Computed values

Al7BN8 (Cm, #8), oxygen atom occupying a nitrogen lattice site (O_N), ordered alloy, substitution at a 2a site surrounded by 1 boron and 3 aluminum atoms, on average 1.83 Å away
functional: DD-RSH-CAM
remark: this charge state isn't settled
nearest-neighbour distance d_NN of O (neighbour: Al), charge +1: 1.81 Å
displacement of O from the lattice site in charge state +1: 0.53 Å
nearest-neighbour distance d_NN of O (neighbour: Al), charge -1: 1.80 Å
displacement of O from the lattice site in charge state -1: 0.53 Å